First-principles data

According to r2SCAN with HSE06 band edges, interstitial As in LaAsO4 [I41/a] has a spectral width of the emission at T = 300 K (e⁻ capture, initial q = +4) of 0.75 eV.
According to r2SCAN with HSE06 band edges, V(Se) in BiRuSe [P21/c] (in the growth that favours it most) has a defect formation energy E^f for a mid-gap Fermi level of 3.12 eV.
According to r2SCAN+rVV10, a disordered solid solution of Cd0.886Mg0.114Te [F-43m] has a mixing enthalpy of 0.9 meV atom⁻¹, an interaction parameter Ω of 0.018 eV per shared site, a density ρ of 5.54 g/cm3 and a volume in excess of the Vegard's law prediction of -0.1 %.
According to r2SCAN+U, a (101)-oriented surface of melilite-type Ba2FeGe2O7 (terminated by O over Ba, 2 O, Ge and FeO) has a γ_surf of 0.8 J/m2.
According to HSE, N(O)–Si(Ge) in rutile GeO2 (remark: shallow levels aren't counted) has a lowest charge at which the defect is stable of -1 e.
According to r2SCAN+rVV10 with HSE06 band edges, S(i) in P-Cu2MoS4 (in the growth that favours it most) has a formation energy (charge -1, Fermi level at VBM) of 3.43 eV.
According to r2SCAN with HSE06 band edges, Mg(Y) in KNa2YSi6O15 [Imma] (remark: further charges may be stable) has an unpaired electron count at charge 0 of 1 and an unpaired electron count at charge -1 of 0.00.
At the r2SCAN+rVV10 with HSE06 band edges level, V(Te) in InTe [R-3m] shows an E(0/-) - E_VBM of 0.49 eV, an E_CBM - E(0/-) of 0.47 eV, an E(-/2-) - E_VBM of 0.62 eV and an E_CBM - E(-/2-) of 0.33 eV.
At the DD-RSH-CAM level, Li(Mg) in MgBe2S3 [Cc] shows an E(+/-) - E_VBM of 1.16 eV and an E_CBM - E(+/-) of 3.71 eV.
According to r2SCAN with HSE06 band edges, La(Ca) in anorthite (CaAl2Si2O8) [P-1] (site 2i at 0.19 0.08 0.08, in the growth that favours it most) (remark: further charges may be stable) has a formation energy (charge +1, Fermi level at VBM) of -4.12 eV.
At the r2SCAN with HSE06 band edges level, N(O) in AgBi3O2(PO4)2 [P1] (site 1a at 0.21 0.51 0.73, in equilibrium with the phases into which the crystal would decompose) (remark: further charges may be stable) shows a defect formation energy E^f for a mid-gap Fermi level of 4.04 eV.
At the r2SCAN+rVV10 level, the (001) surface of InSb3S6 [P21/m] (ending in S over Sb and S, from the bulk band edges) shows a valence band maximum below the vacuum level of 5.8 eV.